PtNi2Cu2Al5 intermetallic in P4mm, #99; HSE06 hybrid DFT; lowest ω_opt(Γ) (< 0 if imaginary) 61.13 cm^-1